Calculated properties

compound  space group  functional  remark  result
TiVMoO$_{6}$  P4$_{2}$nm  r²SCAN+U and HSE06  has imaginary modes  ε$_{inf}$ 6.86; RI 2.62; birefringence 0.029; reflectivity below the band gap 0.200; electronic contribution to the polarizability 15.2 Å³ per formula unit; frequency of the highest polar LO mode 860 cm⁻¹
SrCa$_{2}$(TeO$_{3}$)$_{3}$  P2$_{1}$  DFT-HSE06  -  ε$_{inf}$ 3.09; RI 1.76; birefringence 0.064; reflectivity below the band gap 0.075; electronic contribution to the polarizability 26.1 Å³ per formula unit
Rb$_{4}$CuSi$_{2}$O$_{7}$  P-1  r²SCAN and HSE06  -  ε$_{inf}$ 2.48; lattice contribution to the permittivity ε$_{latt}$ 3.63; RI 1.57; birefringence 0.105; reflectivity below the band gap 0.050; electronic contribution to the polarizability 20.4 Å³ per formula unit
Li$_{2}$UMo$_{2}$O$_{10}$  P-1  DFT-r2SCAN  -  ε$_{inf}$ 3.38; lattice contribution to the permittivity ε$_{latt}$ 4.76; RI 1.84; birefringence 0.270; reflectivity below the band gap 0.087; electronic contribution to the polarizability 24.1 Å³ per formula unit